Calculated properties

At the ωB97M-V on a saddle from the learned potential OrbMol-v2 level, the gas-phase abstraction Ir(MeCp)(chd) + Cl → Ir(cyclo[C(CH2)CHCHCHCH])(chd) + HCl (chd: 1,3-cyclohexadiene) (remark: not checked against measurements; DFT didn't confirm this saddle) shows an electronic energy of the doublet transition state relative to the separated reactants of -23.0 kJ mol⁻¹.
According to r2SCAN with HSE06 band edges, Mg_i in B3 aluminum phosphide (remark: a lower state may be missing; a further charge may be stable) has a most positive stable charge of 2 e and a lowest thermodynamically stable charge state of 0.00 e.
At the r2SCAN+rVV10 level, Ge-doped tetragonal Hf0.25Zr0.75O2 (P42/nmc) with 6.25% of the cation sites substituted (stress-free, one quasi-random Zr23Hf7Ge2O64 cell) shows an effective coordination number of O of 3.0 and a mean bond length around O of 2.100 Å.
According to transition-state theory on r2SCAN+rVV10, the reaction O-H* + MoO2Cl2 → O-MoO2Cl* + HCl at a full inhibitor layer of methanesulfonic acid (bound by MeSO3H + OH* → CH3SO3* + H2O; 3.6 per nm²) on a-Al2O3 (7.2 OH/nm²) (1.11 nm² cell, gas at 10 Pa) (remark: not checked against measurements; one patch of a glass that a learned potential made; the slab has a lower form; with estimated vibrations) has a log10 of the first-order pre-exponential factor for reaction of the adsorbed species in s⁻¹ at 400 °C of 13.2 and a decadic logarithm of the rate coefficient in s⁻¹ for reaction out of the adsorbed state at 400 °C of -1.4.
According to rev-vdW-DF2, the reaction CH3CH* → CH3* + CH* on Si-terminated Mo5Si3(110) (remark: this method missed its lab check) has an activation energy from the adsorbed reactant of 1.65 eV.
At the transition-state theory on rev-vdW-DF2//r2SCAN+rVV10 level, the reaction O-H* + Hf(MeCp)2Me(OMe) → O-Hf(MeCp)2(OMe)* + CH4 (Hf(MeCp)2Me(OMe) = methoxo(methyl)bis(methylcyclopentadienyl)hafnium) at a full inhibitor layer of acetylacetone (enol) (bound by Hacac + OH* → C5H7O2* + H2O; 3.3 per nm²) on a-HfO2 (6.7 OH/nm²) (1.19 nm² cell, gas at 10 Pa) (remark: not checked against measurements; a higher saddle may lie on the way; a spectator ligand has slipped on or left its metal; a surface atom is drawn up, over an unknown barrier; an unconfirmed saddle; one patch of a glass that a learned potential made; with estimated vibrations) shows a decadic logarithm of the rate coefficient in s⁻¹ for reaction out of the adsorbed state at 250 °C of -15.8.
According to B2GP-PLYP-D3(BJ)//ωB97X-D3(BJ), the gas-phase dissociative electron attachment e⁻ + IrCp(CO)(PF3) → IrCp(CO)⁻ + PF3 (remark: not checked against measurements) has a thermochemical reaction threshold ΔE(0 K) of 1.47 eV.
According to r2SCAN+rVV10, tetragonal (P42/nmc) ZrO2 with Zn on 3.12% of the cation sites and compensating vacancies on 1.56% of the O sites (clamped to the polar phase's (111) plane at 0% biaxial strain, in its own lowest orientation, one quasi-random Zr31ZnO63 cell) has a mean Born effective charge on Zn atoms of 2.35 e, a mean Born effective charge on Zr atoms of 5.41 e and a mean Born effective charge on O atoms of -2.70 e.
According to rev-vdW-DF2//r2SCAN+rVV10, ZrCl4 adsorbed on fluorinated wurtzite ZnO(10-10), with 11.9 F per nm² (coverage 0.75 per nm², intact) (remark: not checked against measurements; the surface is metastable, as it has a lower form; at best metastable, as a reacted form is lower in r2SCAN+rVV10; a bond of the surface opens) has an adsorption energy (negative if bound) of -1.48 eV.
According to LAK on r2SCAN geometries, cubic SiC (3C, F-43m) doped with 7.6×10²⁰ cm⁻³ Te (1.56% of the C sites) (periodic array of neutral dopants, at the undoped r2SCAN lattice, no spin-orbit coupling) (remark: not checked against measurements) has an energy shift on doping of the lowest component of the split conduction band minimum of -0.593 eV, an unfolded spectral weight of the lowest component of the split conduction band minimum of 30 %, a shift with doping of the next-to-lowest level of the split conduction band minimum (CBM) of 0.000 eV and a spectral weight of the second-lowest CBM-derived level of 66 %.
At the RPBE on r2SCAN geometries level, Mo substituted at the Ni position in non-crystalline Ni60Nb40 (mean over sites) (remark: not checked against measurements; a learned potential made the glass; only 2 sites gave a value) shows a site-substitution energy against elemental bulk Mo and Ni of 1.04 eV.
At the harmonic transition-state theory on optB88-vdW//rev-vdW-DF2 level, the reaction cyclo[CH2CHCHCHCHCH]* → C6H6* + H* on Al-terminated Al3Ti(110) (remark: the same calculation in rev-vdW-DF2 missed its lab check on barriers) shows a base-10 logarithm of the forward reaction rate constant in s⁻¹ at 200 °C of 7.0, a base-10 logarithm of the forward reaction rate constant in s⁻¹ at 300 °C of 8.2, a base-10 logarithm of the forward reaction rate constant in s⁻¹ at 400 °C of 9.1 and a log10 of the reverse reaction rate per site in s⁻¹ at unit coverages and 300 °C of 3.1.
According to r2SCAN meta-GGA, a Ga atom (bonded to 4 O; 2.55 Å from the defect) at interstitial H (charge +1; as a hydroxyl; nearest metals Ga at 2.6 Å, In at 2.6 Å, Ga at 2.7 Å, In at 2.8 Å and In at 3.0 Å) in amorphous In-Ga-Zn oxide (In:Ga:Zn = 2:3:1) (remark: not checked against measurements; a learned potential made the glass; without the cell's charged background, about 0.2 eV higher per unit of positive charge; with the core hole its sign may differ) has an initial-state contribution to the Ga 1s binding energy shift from the average over Ga atoms in the defect-free film of 0.39 eV and an initial-state chemical shift of the Ga 1s XPS binding energy from the same atom's defect-free value of 0.10 eV.
At the PBE0-D3(BJ) level, the gas-phase reaction SiMe3(NiPr2) → SiMe3(NHiPr) + propene (remark: not checked against measurements) shows an enthalpy of activation at 298 K (one step) of 273.6 kJ mol⁻¹ and an entropy change from reactants to transition state at 298 K and 1 bar, one step of -4 J/(mol K).
At the ωB97M-V//ωB97X-D3(BJ) level, gaseous ZrBr2 (name: zirconium dibromide) (remark: not checked against measurements; a ground state's spin is unsure) shows an adiabatic electron affinity of 1.64 eV and a vertical electron detachment energy of the anion of 1.67 eV.
According to r2SCAN+rVV10, the ligand transfer O* + Hacnac → O-H* + acnac* (acnac = 4-iminopent-2-en-2-olate), which hands acnac to a top Zr atom (originally bonded to 6 O) on bare monoclinic ZrO2(-111) (1.33 nm² cell) has a ZPE correction to the activation energy from the adsorbed state of -0.13 eV, a zero-point energy correction to the transition-state energy, relative to the separated reactants of -0.10 eV, a ΔZPE_ads (before reaction) of 0.03 eV and a ZPE correction to the reaction energy (separated reactants → product) of 0.01 eV.
At the r2SCAN meta-GGA level, the H_i-O_F complex in fluorite calcium fluoride (charge 0) (remark: such values missed their lab check, which had only other elements) shows an initial-state shift in F 1s core-electron binding energy (ΔCEBE) from its perfect-crystal value, for a single atom 4.6 Å from the defect center of 0.07 eV.
According to a mean-field microkinetic model on rev-vdW-DF2 (worse than guessing on published processes), NbI5/SiH2Cl2 thermal ALD of NbSi2 (NbI5 dosed first) on Si-terminated NbSi2(10-12) (doses: 10 Pa for 2 s then 100 Pa for 10 s, with 5 s purges) (remark: this model missed its lab check; saturation is unsure, as dense layers rebuild the surface; no growth of NbSi2, with solid Nb3Cl8 favoured; that may be false, as this functional puts deposition too far uphill) has a net Nb atom uptake per ALD cycle at 100 °C of 0.00 atoms/nm² and a net Si atom uptake per ALD cycle at 100 °C of 0.00 atoms/nm².
According to scalar-relativistic r2SCAN, a pair of neutral Na and Fe atoms in vacuum (lowest electronic state found, spin-unrestricted) has a spin-squared expectation value ⟨S²⟩ at 0.45 Å of 0.78, a spin-squared expectation value ⟨S²⟩ at 0.5 Å of 0.78, a spin-squared expectation value ⟨S²⟩ at 0.6 Å of 0.76, a spin-squared expectation value ⟨S²⟩ at 0.7 Å of 0.76, a spin-squared expectation value ⟨S²⟩ at 0.8 Å of 0.77 and a spin-squared expectation value ⟨S²⟩ at 0.9 Å of 0.79.
At the LAK on r2SCAN geometries level, an O atom (bonded to 3 Ga; 2.26 Å from the defect) at an O vacancy (charge +2; the missing O was bonded to 4 Ga; nearest metals Ga at 1.9 Å, Ga at 2.1 Å, Ga at 2.4 Å, Ga at 2.6 Å and Ga at 3.1 Å) in non-crystalline Ga2O3 (remark: such values missed their lab check; a learned potential made the glass) shows an oxygen-17 quadrupolar coupling C_Q of 2.74 MHz.
According to ωB97X-D3(BJ), the transition state of the gas-phase protolysis MoCp(CO)2(NO) + N2H4 → Mo(NH2NH)(CO)2(NO) + CpH (singlet path) has a breaking Mo–C bond length of 2.61 Å, a Mayer bond order for the Mo-C bond being cleaved of 0.63, a breaking H–N bond length of 1.39 Å, a Mayer bond order for the H-N bond being cleaved of 0.31, a Mo···N separation in the nascent bond of 2.14 Å and a Mayer's bond order for the nascent molybdenum-nitrogen bond of 0.84.
At the scalar-relativistic CCSD(T) level, a pair of neutral P and Ta atoms in vacuum (lowest electronic state found, head-on collision, by centre-of-mass energy) (remark: not checked against measurements) shows a minimum interatomic separation R_min in a collision at 1000 eV of 0.569 Å.
At the r2SCAN+rVV10//rev-vdW-DF2 level, the reaction SiH2Br* → SiHBr* + H* on Si-terminated ZrSi2(021) (axes c < a < b) (remark: the same calculation in rev-vdW-DF2 missed its lab check) shows an activation energy from the adsorbed reactant of 0.60 eV.
At the ωB97M-V//ωB97X-D3(BJ) level, the gas-phase ion-pair formation e⁻ + CH2=CMeCOOMe → CH3OCO⁻ + CH3CCH2⁺ + e⁻ (parent molecule: methyl methacrylate) (remark: not checked against measurements) shows a thermochemical reaction threshold ΔE(0 K) of 10.34 eV.